Simulation summary

As measured, RhGe1.5S1.5 (alloy, skutterudite-type) has a density of 6.09 g/cm³ (298 K, X-ray diffraction). r2SCAN predicts that Rh2Ge3S3 (space group R-3, no. 148) has a density ρ of 5.96 g/cc, an E_hull (compound itself excluded from the hull) of 105 meV atom⁻¹, a cohesive energy of the solid of 4.43 eV per atom and a DOS at EF of 0.03 per eV per atom.
r2SCAN predicts that MoNiSi (space group P-62m) has a density ρ of 8.05 g/cc, a cohesive energy of the solid of 5.44 eV per atom and a DOS at EF of 0.85 per eV per atom.
r2SCAN+U+rVV10 predicts that the indium chromium chloride InCrCl3 (space group Cc, no. 9) has a density ρ of 3.66 g/cc and an E_hull (compound itself excluded from the hull) of 16 meV atom⁻¹.
PBE predicts that Sc2ZrCu2Si3 (space group Cmcm) has a density ρ of 4.94 g/cc, an E_hull (compound itself excluded from the hull) of 44 meV atom⁻¹, a cohesive energy of the solid of 5.09 eV per atom and a DOS at EF of 0.38 per eV per atom.
r2SCAN predicts that Fe2BaSe2S2 (space group Cm, no. 8) has a density ρ of 4.53 g/cc, an E_hull (compound itself excluded from the hull) of 6 meV atom⁻¹ and a cohesive energy of the solid of 4.28 eV per atom.
r2SCAN gives HfCrGe (space group I4/mmm) a density ρ of 9.98 g/cc, an E_hull (compound itself excluded from the hull) of -62 meV atom⁻¹, a cohesive energy of the solid of 5.10 eV per atom and a DOS at EF of 0.39 per eV per atom.
Experimentally, RbMnCl3 (hexagonal, hexagonal BaTiO3 type, P63/mmc) has a density of 3.107 g/cm³ (X-ray density). r2SCAN+U predicts that cubic perovskite rubidium trichloromanganate has a density ρ of 3.14 g/cc and an E_hull (compound itself excluded from the hull) of -10 meV atom⁻¹.
r2SCAN+rVV10 predicts that Co2O5P (space group C2/c, no. 15) has a density ρ of 4.48 g/cc, an E_hull (compound itself excluded from the hull) of 13 meV atom⁻¹ and a cohesive energy of the solid of 5.28 eV per atom.
r2SCAN gives the titanium tantalum nitride Ti3Ta2N6 (space group C2/m, no. 12) a density ρ of 8.46 g/cc, a cohesive energy of the solid of 6.93 eV per atom and a DOS at EF of 0.348 per eV per atom.
Measurements on In2Te3 (F-43m) find a density of 5.8 g/cm³ and a cohesive energy of 2.72 eV per atom (heats of formation). r2SCAN+rVV10 predicts that In2Te3 (indium sesquitelluride) (space group R3m, no. 160) has a density ρ of 5.97 g/cc, an E_hull (compound itself excluded from the hull) of 28 meV atom⁻¹ and a cohesive energy of the solid of 2.95 eV per atom.
PBE gives the calcium niobium nitride Ca2NbN3 (space group Cmc2_1, no. 36) a density ρ of 3.63 g/cc and a cohesive energy of the solid of 5.64 eV per atom.
r2SCAN+D4 predicts that Bi2Sb2TeS5 (space group P-1, no. 2) has a density ρ of 5.76 g/cc.